Simulation summary

Within PBEsol, tetragonal HfSiSe4 (I41/amd, no. 141) is found to have a calculated VBM–CBM gap of 0.7 eV. SrCa2Ga3 (P4/mmm) was studied in HSE06, where its calculated VBM–CBM gap equals 0.0 eV. Within evGW0@PBEsol, monoclinic CoAsO4 (C2/m, no. 12) (under 6 GPa pressure) is found to have a calculated VBM–CBM gap of 2.9 eV. half-Heusler NbIrGe was studied in PBEsol+DMFT, where its calculated VBM–CBM gap equals 0.7 eV.